Simulation summary

Ti₆Bi₂O (#12); r²SCAN; mean distance from the Bi site to its 8 nearest neighbours: 2.882 Å